Computed values

Within HSE06 on r2SCAN geometries, a Zn atom (bonded to 4 O; 3.95 Å from the defect) at an O vacancy (charge +2; the missing O was bonded to 2 Ga and 1 Zn; nearest metals Ga at 2.1 Å, Zn at 2.1 Å, Ga at 2.5 Å, Zn at 2.8 Å and Ga at 3.1 Å) in amorphous gallium zinc oxide with an atomic Ga:Zn ratio of 2:1 (remark: such values missed their lab check; a learned potential made the glass; includes a lasting rearrangement of the glass) is found to have a ⁶⁷Zn NQCC (C_Q) of -20.0 MHz.
Within transition-state theory with Eckart tunneling on r2SCAN-D4//ωB97X-D3(BJ), the gas-phase protolysis Co(CH2CHCH2)(CO)3 + HN(CH3)2 → Co(N(CH3)2)(CO)3 + CH3CHCH2 (remark: the same calculation in ωB97M-V missed its lab check on rates; needs a change of spin, so may be far slower) is found to have a log10 of the high-pressure-limit rate constant (cm³ molecule⁻¹ s⁻¹) for the triplet pathway at 100 °C of -34.3, a log10 of the high-pressure-limit rate constant (cm³ molecule⁻¹ s⁻¹) for the triplet pathway at 200 °C of -29.9, a log10 of the high-pressure-limit rate constant (cm³ molecule⁻¹ s⁻¹) for the triplet pathway at 300 °C of -27.0 and a log10 of the high-pressure-limit rate constant (cm³ molecule⁻¹ s⁻¹) for the triplet pathway at 400 °C of -24.8.